Computed values

| Compound | System | Theory | Remark | Binding energy of one atom to the rest of the adsorbed cluster, relative to an isolated adatom (positive if bound) [eV] |
|---|---|---|---|---|
| 3 Au atoms clustered on an α-cristobalite SiO2(101) surface having 4.9 single surface hydroxyls (one OH per Si) per nm² | lowest form found, unreacted with the surface | r2SCAN+rVV10 | this method missed its lab check; may include a change of the surface itself | 1.11 |
| supported Ni_4 cluster on θ-TaN(0001) terminated by a complete NH layer at the next N positions | lowest form found, unreacted with the surface | GGA-PBEsol | the same calculation in r2SCAN+rVV10 missed its lab check; a much lower form may have been missed; rests on an intact structure that is metastable against reacting with the surface; an idealized termination | 1.04 |